{"compound": "Ag₄Pb", "space_group": "C2/m, No. 12", "method": "PBEsol", "remark": "without LO-TO splitting", "highest Γ-point phonon frequency [cm⁻¹]": 159}